the cleavage of the Ge–Te bond by H3PO4 in water for the GeH2(OH)-TeGeH3 cluster model of GeTe (3 further explicit waters, etchant at 1 mol/L, direct path with no adduct) was studied in ωB97M-V/SMD//B3LYP-D4 (remark: this method missed its lab check; the vibrations don't confirm a saddle), where its Gibbs energy at 25 °C of the activated complex (forming Ge···O, breaking Ge···Te) minus that of the isolated reactants equals 73.5 kJ/mol.